Calculated properties

* Ba4In2S5Te2 [P4/mbm], (100) surface, 8.5 Å film: PET-OMat-S (machine-learned potential) γ_surf 0.34 J/m²
* (100) WCrSi4 surface [Cmmm], 8.9 Å thin film: LDA (remark: doubtful) γ_surf 2.41 J/m²
* Zr2SnSiO8 [I-4m2], (100) surface, 3.4 Å film: SevenNet-0 (machine-learned potential) γ_surf 0.72 J/m²
* (001) CaMoO4 surface [I41/a], 13.8 Å thin film: PBE (remark: doubtful: it includes the strain energy of another functional's geometry) γ_surf 0.39 J/m²
* (010) TiCoSi surface [Pnma], 3.7 Å thin film: LDA (remark: doubtful: it includes the strain energy of another functional's geometry) γ_surf 2.74 J/m²
* (11-20) PtCuAl3 surface [P3m1], 8.4 Å thin film: PBE (remark: doubtful: it includes the strain energy of another functional's geometry) γ_surf 1.15 J/m²
* (11-20) ScH2Cl surface [P6/mmm], 5.4 Å thin film: PBE γ_surf 0.54 J/m²
* (11-20) NaHFCl surface [R3m], 4.1 Å thin film: PBE γ_surf 0.08 J/m²
* (110) ZrCoBi surface [F-43m], 6.6 Å thin film: PET-OMat-S (machine-learned potential) γ_surf 1.39 J/m²
* (100) θ-Al2O3 surface [C2/m], 5.8 Å thin film: PET-MAD-S 1.6+D3(BJ) (machine-learned potential) γ_surf 0.93 J/m²; vs lab value: Al2O3 (phase not stated): mean surface energy 0.905 J/m² (polycrystal)
* (001) Mg3Ru2 surface [P4132], 6.9 Å thin film: PBE (remark: doubtful: it includes the strain energy of another functional's geometry) γ_surf 1.53 J/m²
* InGaAs2 [P3m1], (11-20) surface, 8.4 Å film: LDA (remark: doubtful: it includes the strain energy of another functional's geometry) γ_surf 0.56 J/m²
* (110) Hf2Au surface [I4/mmm], 6.8 Å thin film: PET-MAD-S 1.6 (machine-learned potential) γ_surf 2.11 J/m²
* (100) TiTaCo2Si2 surface [Pmn21], 5.5 Å thin film: PBEsol γ_surf 3.08 J/m²
* (110) ZrTiN2 surface [P4/mmm], 4.4 Å thin film: PBEsol γ_surf 1.55 J/m²
* (001) TiO2-II surface, 12.2 Å thin film: MACE-MPA-0 (machine-learned potential) γ_surf 0.84 J/m²; vs lab value: TiO2 (rutile, P42/mnm): mean surface energy 2.2 J/m² (anhydrous surface)
* (110) MgCd2ZnS2O2 surface [Amm2], 7.0 Å thin film: r2SCAN (remark: doubtful: it includes the strain energy of another functional's geometry) γ_surf 0.77 J/m²
* (11-20) anti-CdI2-type Ti2O surface [P-3m1], 4.5 Å thin film: SevenNet-l3i5 (machine-learned potential) γ_surf 1.31 J/m²
* layered LiTiO2 [R-3m], (11-20) surface, 7.2 Å film: r2SCAN γ_surf 1.72 J/m²
* CoCu2 [Fm-3m], (111) surface, 12.8 Å film: PBEsol (remark: doubtful: it includes the strain energy of another functional's geometry) γ_surf -1.71 J/m²
* (110) zinc-blende GaAs surface [F-43m], 16.1 Å thin film: vdW-DF-C09 γ_surf 0.81 J/m²; vs lab value: surface energy 0.86 J/m² (zinc-blende, (110) face)
* (110) MgLiSn surface [F-43m], 6.7 Å thin film: PBEsol γ_surf 0.61 J/m²
* YTiGe [P4/nmm], (100) surface, 10.0 Å film: PET-OMat-S (machine-learned potential) γ_surf 1.46 J/m²
* LaCoSi [P4/nmm], (100) surface, 10.1 Å film: LDA (remark: doubtful: it includes the strain energy of another functional's geometry) γ_surf 1.35 J/m²
* Pb2SSe [P4/mmm], (110) surface, 12.0 Å film: PBEsol γ_surf 0.22 J/m²
* (100) Sc5InN6 surface [C2/m], 14.3 Å thin film: optB88-vdW (remark: doubtful: it includes the strain energy of another functional's geometry) γ_surf 2.97 J/m²
* (010) SrCaH4 surface [Pmc21], 13.9 Å thin film: PET-MAD-S 1.6 (machine-learned potential) γ_surf 0.66 J/m²
* Pt2GeSi [P21/m], (010) surface, 3.6 Å film: PBEsol γ_surf 1.15 J/m²
* (010) TiSi2-type TiGe2 surface, 13.0 Å thin film: r2SCAN (remark: doubtful: it includes the strain energy of another functional's geometry) γ_surf 1.31 J/m²
* Ir3Pt [Pmmn], (010) surface, 7.7 Å film: PBE (remark: doubtful: it includes the strain energy of another functional's geometry) γ_surf 2.54 J/m²
* (101) CaCo2As2 surface [I4/mmm], 3.7 Å thin film: PET-OMat-S (machine-learned potential) γ_surf 0.86 J/m²
* (100) Sc3InN4 surface [I4/mmm], 11.3 Å thin film: PBEsol γ_surf 1.16 J/m²